Simulation summary

compound & case & method & remark & result \\
\hline
amorphous SiO$_{2}$ surface with 4.1 OH groups per nm² & band of the symmetric Si-Cl stretch of Cl bonded to Si (mixed with the torsion of OH bonded to Si; skeletal bend at Si bonded to two Cl and two O; one mode per cell) at the reacting site after the step O-H* + O-SiCl3* → (O)2SiCl2* + HCl (earlier: SiCl4 binds at O-H and loses Cl as HCl), computational cell 1.5 nm² in area & rev-vdW-DF2 & such values missed their lab check in r2SCAN+rVV10; one small patch, and a learned potential made the glass; the product may have lower forms; less sure, as it couples to atoms that were held & harmonic frequency 517 1/cm \\
Si(100)-(2×1) with coadsorbed OH and H (one pair per dimer, all OH along one edge of the dimer row) & band of the rock of CH3 bonded to Si (the highest in wavenumber of 3 such; 3 modes per cell) at the reacting site after the step O-H* + SiMe3(NMe2) → O-SiMe3* + HNMe2, computational cell 1.2 nm² in area & r2SCAN+rVV10 & the product may have lower forms & intensity-weighted harmonic frequency ΣI_iω_i/ΣI_i 858 1/cm; harmonic wavenumber after deuteration (H → D) 743 1/cm \\